Calculated properties

the AlZnZr2 (0 1 0) surface [Amm2, orthorhombic] (t_film = 10.1 Å) was studied in HSE12s, where its calculated VBM–CBM gap equals 0.00 eV.
the Al2AgAu2Mg (10-10) surface [P-3m1, trigonal] (t_film = 11.6 Å) was studied in DFT (LDA) (remark: doubtful: it includes the strain energy of another functional's geometry), where its surface formation energy equals 1.42 J m⁻².
HfPb2Ba4O8 [I4/mmm, tetragonal] was studied in DFT-r2SCAN, where its average volume per atom equals 19.8 Å³ per atom.
Within DFT-HSE06, 1T-chromium diselenide is found to have a maximum local spin moment of 3.028 μB.